Calculated properties

a Ba3Nb5O15(101) slab (P4/mbm) (O (out of NbO2) termination above Nb (out of NbO2), 2 O (out of NbO2), BaO2, NbO (out of NbO2), BaNbO3 and NbO2) was studied in DFT (r2SCAN), where its work function φ equals 2.9 eV.